{"formula": "Lu2SbTe", "sg": "P4/mmm, No. 123", "xc": "DFT (PBEsol)", "density [g/cm³]": 9.313, "mean distance to the nearest neighbour [Å]": 2.984, "lattice constant a [Å]": 4.231, "lattice constant c [Å]": 5.969, "mean distance from the Lu site to its 6 nearest neighbours [Å]": 2.989}